Computed values

Q: What does GGA-PBEsol give for monoclinic Zn3SeTe2 (Cc)?
A: The formation energy is -0.5 eV per atom.